Calculated properties

Q: What does r²SCAN give for Ba2LuO6Sb(100) (Fm-3m) (terminated by LuSbO4 over O, from the bulk band edges)?
A: The E_vac − E_VBM is 5.84 eV.

Task: estimate the r²SCAN result for B2Ir5Mg2Ti(210) (P4/mbm) (terminated by Mg over Mg and TiIr3 and, on the other side, terminated by Ir2B2 over Ir).
Answer: mean surface energy γ 2.35 J/m^2 and azimuthally averaged mean surface stress (tensile > 0) 2.5 N/m

Q: What does PBE0 give for magnesium replacing hafnium adjacent to gallium replacing hafnium (Mg_Hf–Ga_Hf) in hafnium zirconate (HfZrO4) (Pc) (ordered alloy phase) (remark: the host may rearrange around Ga_Hf–Mg_Hf(0); the host may rearrange around Ga_Hf–Mg_Hf(-1))?
A: The acceptor level (-1/0) above Ev is 1.64 eV.

Task: estimate the r2SCAN with HSE06 band edges result for a vacancy on the rubidium sublattice (V_Rb) in CdO6Rb2Se2 (R-3m) (Δμ at the growth limit of lowest defect ΔHf) (remark: further charges may be stable).
Answer: formation energy with the Fermi level at midgap -0.38 eV

Task: estimate the HSE result for a vacancy on the oxygen sublattice (V_O) in Ge3Mg2O8 (C2/m) (8j site at (0.11, 0.23, 0.87)).
Answer: transition level (0/+2) above Ev 3.34 eV and transition level (0/+2) below Ec 1.98 eV

Q: What does r²SCAN give for As2CaO8Zr(112) (I-4m2) (terminated by 2 O over O)?
A: The theoretical surface band gap is 3.26 eV.

Task: estimate the r²SCAN result for the (100) surface of Sc5TiZn6 (Cmmm) (ending in Sc5TiZn6 over Sc5TiZn6).
Answer: direction-averaged surface stress (tensile positive) 1.1 N/m

Q: What does r²SCAN give for a (001)-oriented surface of cesium azidotetrazolate (CsCN7) (P212121) (terminated by N over N)?
A: The direction-averaged surface stress (tensile positive) is 0.1 N/m.

Task: estimate the r2SCAN with HSE06 band edges result for an interstitial hydrogen atom (H_i) in kesterite-type copper zinc tin selenide.
Answer: donor level (0/+1) above Ev 0.77 eV and donor level (0/+1) below Ec 0.01 eV

Q: What does r²SCAN give for an isolated Si impurity in AlN2Ti (P4/mmm) (remark: it replaces Ti; with a chemical potential of -2.86 eV for the replaced atom)?
A: The solution energy relative to the elemental solute is 0.04 eV.

Q: What does r²SCAN give for a (101)-oriented surface of tristrontium aluminate (Sr3Al2O6) (I4/mmm) (terminated by AlO over O)?
A: The direction-averaged surface stress (tensile positive) is 2.6 N/m.

Task: estimate the HSE result for an interstitial lithium atom adjacent to a vacancy on the hafnium sublattice (Li_i–V_Hf) in monoclinic hafnium(IV) oxide (P21/c) (remark: the host may rearrange around v_Hf–Li_i(+1); the host may rearrange around v_Hf–Li_i(0)).
Answer: metastable donor level (0/+1) above Ev 1.52 eV and metastable donor level (0/+1) below Ec 4.17 eV

Task: estimate the r2SCAN with HSE06 band edges result for a silver-on-magnesium antisite (Ag_Mg) in AgInMg2S4 (I-42m) (Δμ at the growth limit of lowest defect ΔHf).
Answer: formation energy with the Fermi level at midgap 0.42 eV

Q: What does r²SCAN give for the (0001) surface of HfCo3B2 (P6/mmm) (ending in half a plane of HfB2 over 3 Co)?
A: The work function is 4.15 eV.

Task: estimate the r²SCAN result for the (001) surface of YCuSb2 (P4/nmm) (ending in Y over Sb).
Answer: work function 2.74 eV

Task: estimate the r²SCAN result for a dilute As solute in MnGaGe (P4/nmm) (remark: it replaces Ge; with a chemical potential of 0.0 eV for the replaced atom).
Answer: solution energy relative to the elemental solute -0.29 eV